Computed values

Task: estimate the r2SCAN result for La3Mg4Y (P4/mmm) (remark: without LO-TO splitting).
Answer: highest optical phonon frequency at Γ 212 cm-1

Task: estimate the MACE-MPA-0 (machine-learned potential) result for RuNb3C2N2 (P3m1, #156) (remark: without LO-TO splitting).
Answer: highest optical phonon frequency at Γ 518 cm-1

Q: What does MACE-MPA-0 (machine-learned potential) give for TlRbSn2O3 (R-3m, #166) (remark: without LO-TO splitting)?
A: The highest optical phonon frequency at Γ is 545 cm-1.

Task: estimate the MACE-MPA-0 (machine-learned potential) result for Hf2SiNi4Ge4 (Immm, #71) (remark: without LO-TO splitting).
Answer: highest optical phonon frequency at Γ 255 cm-1

Q: What does MACE-MPA-0 (machine-learned potential) give for Hf2Ni12Si7 (P-3) (remark: without LO-TO splitting)?
A: The highest optical phonon frequency at Γ is 368 cm-1.

Task: estimate the GFN1-xTB (tight binding) result for HfTi5C4 (P3m1) (remark: without LO-TO splitting).
Answer: highest optical phonon frequency at Γ 523 cm-1

Q: What does PBEsol give for ferruccite (NaBF4) (under uniaxial strain of +1.2% in the [001] direction) (remark: without LO-TO splitting)?
A: The highest optical phonon frequency at Γ is 1088 cm-1.

Task: estimate the MACE-MPA-0 (machine-learned potential) result for CdPb4Se3Te2 (Cm, #8) (remark: without LO-TO splitting).
Answer: highest optical phonon frequency at Γ 130 cm-1